Calculated properties

## AlN (F$\bar{4}$3m, cubic), (110) surface plane, 7.8 Å film
PBEsol+D3 results
conduction band minimum below the vacuum level: 3.24 eV
measured: AlN (wurtzite, P63mc): electron affinity = 1.9 eV (298 K)